DFT results

At the hybrid DFT (HSE06) level, a Ga vacancy with added 2 H near the interface of Al2O3 on GaN(0001) (3.4 Å into the GaN from interface 1, the Ga face, (0001), of GaN against Al2O3) (remark: one site in one model; a metastable level; includes a wider rearrangement of the stack; this method missed its lab check) shows a thermodynamic charge transition level ε(+4/+3) referenced to the GaN valence band maximum of 0.36 eV, a thermodynamic charge transition level ε(+2/+1) referenced to the GaN valence band maximum of 1.78 eV and a thermodynamic charge transition level ε(+1/0) referenced to the GaN valence band maximum of 0.89 eV.
At the DFT (r2SCAN) level, a Ga dangling bond (backed by three N) with added S near the interface of SiO2 on the polar faces of GaN (0.7 Å into the GaN from interface 1, the Ga face, (0001), of GaN against SiO2) (remark: one site in one model; a metastable level in HSE06; a lower structure may be missing; the passivant also bonds to other atoms; the same calculation in HSE06 missed its lab check) shows a thermodynamic charge transition level ε(+1/0) referenced to the GaN valence band maximum of 1.48 eV and a thermodynamic charge transition level ε(0/-1) referenced to the GaN valence band maximum of 1.13 eV.
At the DFT (r2SCAN) level, a near-interface V_O–H defect in the HfO2/GaN(0001) stack (0.8 Å deep in a-HfO2 on Ga-face GaN (0001), interface 1) (remark: one site in one model; one charge is only metastable; includes a wider rearrangement of the stack; the same calculation in HSE06 missed its lab check) shows a thermodynamic charge transition level ε(+1/0) referenced to the GaN valence band maximum of 3.78 eV.
According to HISS, a Si dangling bond (backed by three N) with added S near the interface of Si3N4 on the polar faces of GaN (1.0 Å into the amorphous Si3N4 from interface 2, the N face, (000-1), of GaN against Si3N4) (remark: one site in one model; a metastable level in HSE06; a lower structure may be missing; the passivant also bonds to other atoms; its rebonding leaves an atom further out short of a bond; involves a charge at which the stack's own anions bond to each other; the same calculation in HSE06 missed its lab check) has a thermodynamic charge transition level ε(+1/0) referenced to the GaN valence band maximum of 3.06 eV.